Computed values

compound & space group & case & theory & remark & result \\
\hline
Co1 Ni1 Si6 Ti1 & P3m1 & copper on the cobalt site (Cu$_\text{Co}$), on 1 of 4 sublattice sites & PBE & doubtful: the average over energy may be far from the value at the Fermi level itself, and can even change the other way & density of states within about 0.4 eV of the Fermi level 0.316 states/eV per atom \\
heazlewoodite (Ni$_3$S$_2$) & - & chlorine on the sulfur site (Cl$_\text{S}$), 12.5% Cl doping, -3% biaxial strain in the (0001) plane & PBE & - & density of states within about 0.4 eV of the Fermi level 0.562 states/eV per atom \\
ordered Zr$_{0.5}$Ti$_{0.5}$SSe & Pm & arsenic on the sulfur site (As$_\text{S}$) (next to 1 Ti and 2 Zr), on 1 of 8 sublattice sites & LDA & - & density of states within about 0.4 eV of the Fermi level 0.243 states/eV per atom \\
Fe & I4/mmm & substitutional nickel atom (Ni$_\text{Fe}$), 12.5% Ni doping, +3% biaxial strain in the (001) plane & PBE & - & density of states within about 0.4 eV of the Fermi level 0.933 states/eV per atom; spin polarisation near the Fermi level -28.81 %; net spin moment of the cell 18.67 μB; largest spin moment on one atom 2.614 μB \\
Cd1 Ir1 La1 & P$\bar{6}$2m & - & r²SCAN & - & density of states within about 0.4 eV of the Fermi level 0.493 states/eV per atom \\
ZrTiSn2Se8 & P2/m & - & LDA (VWN) & - & density of states within about 0.4 eV of the Fermi level 0.346 states/eV per atom \\
Al4 Cu1 Ni1 Pt2 & C2 & - & PBE & - & density of states within about 0.4 eV of the Fermi level 0.300 states/eV per atom \\
monoclinic Nb$_6$C$_5$ & C2/m & - & PBEsol & - & density of states within about 0.4 eV of the Fermi level 0.342 states/eV per atom \\
C1 Ge3 & P3m1 & neutral missing germanium atom (v$_\text{Ge}$) (site 4 of 6), 32 atoms per supercell & PBEsol & doubtful & density of states within about 0.4 eV of the Fermi level 0.176 states/eV per atom \\
Hf1 O5 W1 & Pm & - & PBE & - & density of states within about 0.4 eV of the Fermi level 0.033 states/eV per atom \\
ordered Hf$_{0.5}$Zr$_{0.5}$W$_2$ & F$\bar{4}$3m & neutral tungsten-on-zirconium antisite (W$_\text{Zr}$), 24 atoms per supercell & optB88-vdW & - & density of states within about 0.4 eV of the Fermi level 0.496 states/eV per atom \\
C4 Si3 Ta1 & P3m1 & - & WC & - & density of states within about 0.4 eV of the Fermi level 0.158 states/eV per atom \\
Heusler MnNi$_2$Sb & - & - & PBEsol & - & density of states within about 0.4 eV of the Fermi level 0.576 states/eV per atom; spin polarisation near the Fermi level -10.16 %; largest spin moment on one atom 3.449 μB \\
Co3NiSi8 & Cmmm & neutral Co vacancy (site 1 of 2), 24-atom cell & r²SCAN & - & density of states within about 0.4 eV of the Fermi level 0.242 states/eV per atom \\
Ta & Im-3m & - & PBE & - & density of states within about 0.4 eV of the Fermi level 1.297 states/eV per atom \\
As4 Mo3 Nb1 & Pm & biaxially strained by -1% in the ordered crystal's own (001) plane & r2SCAN+rVV10 & - & density of states within about 0.4 eV of the Fermi level 0.529 states/eV per atom \\